First-principles data

Formula, Symmetry, Method, Mean interband ε2 from 800 to 2500 nm
Al2 Cu2 Hf2 Ni1 Pt1, P-4m2, r2SCAN, 29
Nb3 Ta4 W1, Pmna, r2SCAN, 13
Mg1 Sn1 Y1, I4/mmm, r2SCAN, 22
B1 Pd2, Pnnm, r2SCAN, 8.8
N1 Ni2 Ru1 Zn1, P4/mmm, r2SCAN, 26
Mg2Pd5In, Pbam, r2SCAN, 35
Ag1 Au1 Sn4, I-4m2, r2SCAN, 85
YRhInGa4, P4/mmm, r2SCAN, 28
EuOs2P2, I4/mmm, r2SCAN, 21
Au5 In1 Sb1, P4/mmm, r2SCAN, 62
Sc6As2PTe3, C2/m, r2SCAN, 5.7
In1 Mg3 Pd12, P4/mmm, r2SCAN, 37
Pt3 Rh1 Sc2 Si4, P-4m2, r2SCAN, 20
C1 La2, Cmce, r2SCAN+rVV10, 21
Ca3 Ge4 Ni2, C2/m, r2SCAN, 20
Au1 Cu1 Zr2, Pmma, r2SCAN, 20
Cu2 Pd1 Pt1, R3m, r2SCAN, 33
Ti5Fe4In, P4/mmm, r2SCAN, 32
BaIrAuSb2, P4/nmm, r2SCAN+rVV10, 20
Fe1 Ga1 Ir2, I4/mmm, r2SCAN, 14
Ir1 Pd5 Zn6, Cmmm, r2SCAN, 25
tellurium, Pnnm, r2SCAN+rVV10, 5.7
O1 Sc2 Ti1 Zn1, P4/mmm, r2SCAN, 25
B4 Ca2 Co1 Rh4, Fmmm, r2SCAN, 21
Ag5 Cu1, C2/m, r2SCAN, 3.7
Ag1 Ba2 Pd2, Immm, r2SCAN, 19
Ir2 Ti1, Cmmm, r2SCAN, 30
CaCoGa6, P4/mmm, r2SCAN, 38
Pd7 Te3, C2/m, r2SCAN, 43
Ga2 Ir1 Rh1, P4/mmm, r2SCAN, 22
Ti2Ni2PtCuAl2, P-4m2, r2SCAN, 32
Ag1 Ba1 Sr3, Pm-3m, r2SCAN, 24